Crystal, Space group, Case, Method, Remark, Result
a-AlF3, -, "reaction AlI2* + F* + SiI4(g) → AlI3* + SiFI3(g) at a top Al atom (originally bonded to 5 F), 1.39 nm² surface cell", RPBE//r²SCAN+rVV10, not checked against measurements; a state may be metastable; one site of one small amorphous model, reaction energy of the ligand's uptake 0.64 eV
tetragonal KNb4O5F, P4/mmm, relaxed using the r2SCAN functional, LAK + Boltzmann transport with a constant relaxation time, the same calculation in r2SCAN missed its lab check on Hall coefficients for a constant mean free path; a component's sign depends on the scattering that is assumed; so anisotropic that a polycrystal's value can lie far from the mean, ordinary weak-field Hall coefficient at 295 K (negative if electron-like) (field along a) -9.26 ×10⁻¹⁰ m³/C; ordinary weak-field Hall coefficient at 295 K (negative if electron-like) (field along c) 5.87 ×10⁻¹⁰ m³/C; ordinary weak-field Hall coefficient at 295 K (negative if electron-like) (averaged over directions) -4.22 ×10⁻¹⁰ m³/C
interstitial oxygen in amorphous indium gallium zinc oxide (In:Ga:Zn = 3:1:1), -, "site hosting a peroxo group at defect charge 0, one O having In neighbors at 2.19 and 2.24 Å, its partner Zn at 2.05 Å and In at 2.21 and 2.22 Å", HSE06 hybrid DFT, "a learned potential made the glass; not checked against measurements, and a related check on crystals missed; one site in one model", transition level above valence band (0/-2) 1.63 eV
clean RuAl(110) slab, -, "surface Ru atom (bonded to 6 Al and 4 Ru, and to Si and Cl of the adsorbate; 0.2 Å above the adsorbate-free surface's top heavy atom; one of 2 alike) beside reacted SiMe2Cl2 (split into C2H6Si (on Ru) and 2 × Cl (on Al and Ru)), adsorbate coverage of 1.00 per nm²", r²SCAN+rVV10, other products may be lower, shortest bond length Ru-Al 2.56 Å; longest bond length Ru-Al 2.71 Å; shortest bond length Ru-Ru 2.84 Å; longest bond length Ru-Ru 3.12 Å; bond length Ru-Si (to the adsorbate) 2.39 Å; bond length Ru-Cl (to the adsorbate) 2.50 Å
HfF4 surface with (100) orientation, -, "reaction Hf* + 4 F* + 4 Hhfac(g) → Hf vacancy + Hf(hfac)4(g) + 4 HF(g) at a top Hf atom (originally bonded to 6 F), 1.52 nm² surface cell", ωB97M-V//r²SCAN+rVV10, r2SCAN+rVV10 missed its lab check on which materials etch, overall reaction energy per atom removed 2.71 eV
OH-terminated amorphous HfO2 (6.7 OH nm⁻²), -, "tetrakis(dimethylamido)hafnium adsorbed on a full inhibitor layer of methoxytrimethylsilane (bound by SiMe3(OMe) + H* → SiC3H9* + CH4O; 2.5 per nm²), 1.19 nm² supercell", transition-state theory on rev-vdW-DF2//r²SCAN+rVV10, not checked against measurements; one patch of a glass that a learned potential made; with estimated vibrations, log10 of the rate constant of molecular desorption in s⁻¹ (150 °C) 12.1
gas-phase reaction InH2(OMe) → InH + MeOH, -, -, r²SCAN-D4//PBE0-D3(BJ), not checked against measurements, activation enthalpy at 298 K (one step) 161.5 kJ/mol
pristine Cu(111), -, "reaction Ru(EtCp)2 → C14H17Ru* + H* (by C-H scission; Ru(EtCp)2 = bis(ethylcyclopentadienyl)ruthenium), 0.88 nm² supercell", rev-vdW-DF2//r²SCAN+rVV10, not checked against measurements, reaction energy (from the separated reactants to the adsorbed products) -0.47 eV